At the HSE06 hybrid DFT level, the (10-10) surface of ScPtNiGa (P63mc) (7.2 Å film) shows an E_vac − EF of 3.96 eV.
At the HSE12s level, Zr4TiC5 (C2/m) shows an electronic DOS in a window of about ±0.4 eV centered on the Fermi energy of 0.111 states/eV per atom.
As measured, YCuO2 (phase not stated) has an optical gap of 3.5 eV. At the HSE06 hybrid DFT level, delafossite YCuO2 (R-3m) shows a calculated largest gap near EF of 3.933 eV and a calculated energy of the lowest unoccupied state relative to the highest occupied state of 3.933 eV.
Experimentally, Fe (bcc, Im-3m) has a bulk modulus of 168 GPa. At the EAM (force field) level, Fe (Fm-3m) shows an incompressibility of 52 GPa.
According to PBEsol+DMFT, BaCaMn2O5 (P4/mmm) (remark: not the ground state) has a max. long-lived d moment (PM state) of 3.831 Bohr magnetons and a largest instantaneous d-shell moment m_inst of 3.927 Bohr magnetons.
According to r2SCAN+rVV10, Co3Cu(11-20) surface (R-3m) (3.7 Å film) has an E_vac − EF of 4.38 eV.
According to MACE-MPA-0 (machine-learned potential), CoCu5Ti6 (C2/m) (remark: doubtful: it relaxed to a cell whose proportions differ from the given one's by over 8%) has an isotropic shear modulus μ (Hill approximation) of 25.98 GPa, a Hill-averaged Young's modulus of 72.58 GPa, a Voigt-Reuss-Hill Poisson ratio ν_VRH of 0.397, a longitudinal sound speed in the polycrystalline material of 4.850 km/s, an aggregate shear-wave velocity VS of 2.005 km/s and a Debye characteristic temperature from elastic data of 278.8 K.
At the PET-MAD-S 1.6 (machine-learned potential) level, WPd5Cu4 (P4/mmm) shows a formation energy of -0.08 eV per atom.